Computed values

Formula & Symmetry & Case & Functional & Remark & Result \\
\hline
PdPt$_2$SbTe & P2$_1$/m & - & PBEsol & - & heat of formation -0.29 eV atom⁻¹ \\
KAgCrO4 & I-4 & - & HSE06 & - & mass per unit volume 2.992 g/cm3; nearest-neighbor distance averaged over all atoms 1.885 Å; unit-cell parameter a 5.876 Å; c lattice constant 8.451 Å; average of the 4 shortest interatomic distances from the K site 2.707 Å \\
CoFe$_3$Mn$_2$Pt$_2$ & Pmm2 & - & HSE06 & - & heat of formation -0.43 eV atom⁻¹ \\
Mo$_2$Se$_8$TiW & P3m1 & ε = +3.6% along [11$\bar{2}$0], all other strain components zero & HSE06+D3(BJ) & - & density of states within about 0.4 eV of the Fermi energy 0.086 states/eV per atom; E$_{strain}$ 14.25 meV atom⁻¹; stress along the uniaxial loading direction (positive for tension) 6.328 GPa \\
C8H6I4 & P-1 & - & r²SCAN+D3(BJ) & doubtful & effective mass of electrons 5.31 mₑ \\
WMoRuCu & Pmm2 & at 7.5 GPa & PBEsol & - & density of states within about 0.2 eV of the Fermi energy 0.728 states/eV per atom; Fermi velocity averaged over the Fermi surface 4.039 10⁵ m/s \\
CoFe$_4$Sn$_2$ & R$\bar{3}$m & external pressure of 12 GPa & r2SCAN & - & ΔV/V$_0$ -7.191 % \\
Al$_2$CMo$_3$ & P4$_1$32 & ε = +1.6% along [111], all other strain components zero & r2SCAN & - & density of states within about 0.4 eV of the Fermi energy 0.640 states/eV per atom; E$_{strain}$ 3.832 meV atom⁻¹; stress along the uniaxial loading direction (positive for tension) 6.006 GPa \\
Ba2GaO4 & I4/mmm & - & HSE06 & - & lowest optical phonon frequency at Γ (imaginary shown as negative) 51.45 cm^-1 \\
MoNb$_2$O$_8$ & Cmm2 & +1% equibiaxial strain in (001) & GW (G0W0@PBEsol) & - & calculated energy gap 2.63 eV \\
Na5InF8 & R-3m & started as C2/m & HSE06 & - & average volume per atom 15.1 Å³ per atom \\
AgBaBr$_6$ & C2/m & - & PBEsol & - & heat of formation -1.02 eV atom⁻¹ \\
CdPb$_4$S$_3$Se$_2$ & I4/mmm & under uniaxial strain of +1.2% in the [001] direction & HSE06 & - & average volume per atom 27.2 Å³ per atom \\
C$_{12}$H$_4$P$_2$Se$_2$ & P$\bar{1}$ & external pressure of 4 GPa & HSE06+D3 & - & unit-cell parameter a 3.657 Å; b-axis length 8.002 Å; c lattice constant 16.69 Å; mass per unit volume 2.546 g/cm3; nearest-neighbor distance averaged over all atoms 1.323 Å; minimum first-shell distance around C 1.076 Å \\
Bi$_2$Ni$_8$P & Immm & - & HSE06 & - & average volume per atom 13.2 Å³ per atom \\
BiBrCaSe$_2$ & C2/m & -0.75% equibiaxial strain in (001) & r2SCAN & - & hole conductivity effective mass (directional harmonic mean) 1.758 mₑ; E$_{strain}$ 0.793 meV atom⁻¹; ⟨σ$_∥$⟩ (tension positive) -0.509 GPa \\